Sr6Ni2RuO12 (space group C2/m) by r2SCAN+U → cell volume per atom 13.2 A^3/atom
Pd₅Al₂ (space group Ibam, orthorhombic) by r²SCAN → cell volume per atom 14.7 A^3/atom
Na₁₁Zn₂O₈ (space group Pmm2, orthorhombic) by r²SCAN → Zn 3d contribution to N(E_F) in states per eV per Zn atom 0.40, O 2p contribution to N(E_F) in states per eV per O atom 0.75
LaYGa₂ (space group P4/mmm, tetragonal) by r²SCAN → optical reflectivity R at 450 nm 61 %, optical reflectivity R at 550 nm 64 %, optical reflectivity R at 633 nm 62 %, optical reflectivity R at 650 nm 61 %